Calculated properties

Q: What does HISS + transition-state theory with a kT/h prefactor give for the oxygen vacancy (V_O) close to the interface of ZnO(11-20) with amorphous Al2O3 (0.5 Å into the amorphous Al2O3 from interface 1, total charge +2, reaction: H in the O vacancy + H on a nearby anion → the vacancy + H2) (remark: one path at one site in one model; the products have a lower arrangement; not checked against measurements)?
A: The log10 of the ZPE-corrected reverse rate constant in s⁻¹ at 125 °C is 9.0 and the log10 of the ZPE-corrected reverse rate constant in s⁻¹ at 400 °C is 10.8.

Q: What does HISS + transition-state theory with a kT/h prefactor give for a regular Al-Sn bond near the interface of amorphous Al2O3 on SnO(001) (0.7 Å into the SnO from interface 1, total charge 0, reaction: Al-Sn + H2O → Al-OH + H-Sn) (remark: one path at one site in one model; an end point may not be fully relaxed; not checked against measurements)?
A: The log10 of the ZPE-corrected reverse rate constant in s⁻¹ at 125 °C is -6.7 and the log10 of the ZPE-corrected reverse rate constant in s⁻¹ at 400 °C is 1.5.

Q: What does HSE06 + transition-state theory with a kT/h prefactor give for a Si dangling bond (back-bonded to two Ge and one O) near the HfO2/SiO2/Si0.75Ge0.25(001) interface with Si0.75Ge0.25 strained to Si (0.4 Å into the Si0.75Ge0.25 from interface 4, the lower (001) face of Si0.75Ge0.25 against SiO2, total charge +1, reaction: Si-H → bare Si + H in a nearby bond) (remark: one path at one site in one model; this method missed its lab check)?
A: The log10 of the ZPE-corrected reverse rate constant in s⁻¹ at 125 °C is 1.3 and the log10 of the ZPE-corrected reverse rate constant in s⁻¹ at 400 °C is 6.3.

Q: What does RPBE + transition-state theory with a kT/h prefactor give for a normally bonded Si-Si pair near the interface between SiO2 and the (001) face of Si0.75Ge0.25 constrained to the Si in-plane lattice parameter (1.6 Å into the Si0.75Ge0.25 from interface 1, total charge 0, reaction: Si-Si + NH3 → Si-NH2 + H-Si) (remark: one path at one site in one model; not checked against measurements)?
A: The log10 of the ZPE-corrected reverse rate constant in s⁻¹ at 125 °C is -5.5 and the log10 of the ZPE-corrected reverse rate constant in s⁻¹ at 400 °C is 2.2.

Q: What does r2SCAN + transition-state theory with a kT/h prefactor give for Si dangling bond with two Si and one O back bonds near the Si(001)/HfSiO4 interface (0.7 Å into the Si from interface 1, the upper (001) face of Si against HfSiO4, total charge 0, reaction: Si• + H2 → Si-H + H) (remark: one path at one site in one model; the released atom ends up bonded, not free; the products have a lower arrangement; the same calculation in HSE06 missed its lab check)?
A: The log10 of the ZPE-corrected reverse rate constant in s⁻¹ at 125 °C is 5.7 and the log10 of the ZPE-corrected reverse rate constant in s⁻¹ at 400 °C is 8.8.

Task: estimate the HISS + transition-state theory with a kT/h prefactor result for oxygen atom at a regular site near the amorphous SiO2/amorphous InGaZnO4 interface (1.2 Å into the amorphous InGaZnO4 from interface 2, total charge +1, reaction: O-H → H on another O, sought towards the channel's middle) (remark: one path at one site in one model; not checked against measurements).
Answer: log10 of the ZPE-corrected reverse rate constant in s⁻¹ at 125 °C 9.2 and log10 of the ZPE-corrected reverse rate constant in s⁻¹ at 400 °C 11.0

Q: What does r2SCAN+rVV10 + transition-state theory with a kT/h prefactor give for a Si dangling bond (backed by two O and one Ge) near the interface of SiO2 on Ge(001) (1.1 Å into the amorphous SiO2 from interface 2, total charge 0, reaction: Si• + H2O → Si-OH + H) (remark: one path at one site in one model; the released atom ends up bonded, not free; more than one step, with one saddle converged; not checked against measurements)?
A: The log10 of the ZPE-corrected reverse rate constant in s⁻¹ at 125 °C is 3.4 and the log10 of the ZPE-corrected reverse rate constant in s⁻¹ at 400 °C is 7.5.

Task: estimate the HSE06 + transition-state theory with a kT/h prefactor result for a dangling bond on a Ga atom back-bonded to two As and one O, near the interface between Al2O3 and GaAs(001) terminated by Ga (0.8 Å into the GaAs from interface 1, the upper cation-terminated (001) face of GaAs against Al2O3, total charge +1, reaction: Ga-H + H in a bond of the channel → bare Ga + H2) (remark: one path at one site in one model; the bonds that change differ from those named; not checked against measurements).
Answer: log10 of the ZPE-corrected reverse rate constant in s⁻¹ at 125 °C 0.2 and log10 of the ZPE-corrected reverse rate constant in s⁻¹ at 400 °C 5.6